Computed values

Crystal	Symmetry	Case	Method	Remark	Fraction of bulk conductivity at the same constant scattering time
hafnium mononitride (HfN)	Fm$\bar{3}$m, #225	free-standing 2.99 nm thick (111) film, 23 atomic planes, both outermost planes Hf, [10$\bar{1}$] transport at 300 K	r2SCAN	not checked against measurements; a slightly lower magnetic state may exist	0.326
scandium trialuminide (Al$_3$Sc)	Pm$\bar{3}$m, #221	free-standing 0.94 nm thick (111) film, 4-monolayer film, J ∥ [10$\bar{1}$], 300 K	RPBE on rescaled r²SCAN geometries	not checked against measurements	0.371